DFT-LDA run on NiSi2 [Fm-3m], -1.5% biaxial strain in the (001) plane finished: lowest optical phonon at the zone centre (negative if imaginary) = 318.0 cm⁻¹
r2SCAN meta-GGA run on intermetallic TaZn2 [Fd-3m, #227], using the MgZn2 cell parameters finished: lowest optical phonon at the zone centre (negative if imaginary) = 80.97 cm⁻¹
SevenNet-0 (machine-learned potential) run on SnSi2CO8 [P-4m2, #115] finished: lowest optical phonon at the zone centre (negative if imaginary) = -168.4 cm⁻¹
PET-OMAD-S (machine-learned potential) run on Al2InN2As [I-4m2, #119] finished: lowest optical phonon at the zone centre (negative if imaginary) = 116.8 cm⁻¹
SevenNet-0 (machine-learned potential) run on ordered Ga0.75Al0.25P0.5Sb0.5 [Pmm2, #25] finished: lowest optical phonon at the zone centre (negative if imaginary) = 46.92 cm⁻¹
PET-OMat-S (machine-learned potential) run on Ga3In4BN8 [Pm, #6] finished: lowest optical phonon at the zone centre (negative if imaginary) = -445.2 cm⁻¹
PET-OMat-S (machine-learned potential) run on tungsten aluminum nitride (W2Al5N7) [P-6m2, #187] finished: lowest optical phonon at the zone centre (negative if imaginary) = -186.0 cm⁻¹
SevenNet-l3i5 (machine-learned potential) run on PbTi2SnO6 [P4/mmm], at 12 GPa finished: lowest optical phonon at the zone centre (negative if imaginary) = -145.5 cm⁻¹
DFT (PBE) run on In3AsSb2 [Imm2, #44], [100] axis strained uniaxially by +0.75% finished: lowest optical phonon at the zone centre (negative if imaginary) = 40.17 cm⁻¹
DFT (PBEsol) run on Pb3CaSe2S2 [P4/mmm, #123] finished: lowest optical phonon at the zone centre (negative if imaginary) = 32.26 cm⁻¹
PET-MAD-S 1.6 (machine-learned potential) run on AlLiPCl [P63mc, #186] finished: lowest optical phonon at the zone centre (negative if imaginary) = -128.7 cm⁻¹
DFT (PBE) run on TiZr2SiO8 [Cmmm, #65] finished: lowest optical phonon at the zone centre (negative if imaginary) = -173.1 cm⁻¹